crystal	symmetry	system	method	result
Ca2RuSi2	C2/m, #12	point defect Ge_Si (3-fold site), substituted fraction x = 1/12	hybrid DFT (HSE06)	DOS near E_F (about ±0.4 eV) 0.391 states/eV per atom
(11-20) RuO3 surface	P6_322, #182	t_film = 7.1 Å	MACE-MPA-0 (machine-learned potential)	surface energy -0.01 J/m²
BaPdAg2In4	R-3m, #166	point defect Cu_Pd, substituted fraction x = 1/4	WC	DOS near E_F (about ±0.4 eV) 0.417 states/eV per atom
Y2Ir4GaGe3	P-4m2	-	DFT (r2SCAN)	DOS near E_F (about ±0.4 eV) 0.487 states/eV per atom